Simulation summary

r2SCAN+rVV10 run on ZrO₂ with the monoclinic P21/c structure, Nd acceptors on 6.25% of the cation sublattice, O-site vacancies (1.56%) providing charge compensation, clamped to the polar phase's (111) plane at +2% biaxial strain, in its own lowest orientation, one quasi-random Zr30Nd2O63 cell finished: effective CN of Nd = 6.2, average bond length lav of Nd = 2.332 Å, effective CN of Zr = 6.6, average bond length lav of Zr = 2.140 Å, effective CN of O = 3.3, average bond length lav of O = 2.143 Å